Computed values

formula  space group  functional  Debye temperature from elastic constants [K]
ordered Hf0.5Zr0.5N  P4/mmm, #123  vdW-DF  533.2
ZrTiCo2P2  P-4m2  GGA-PBEsol  545.4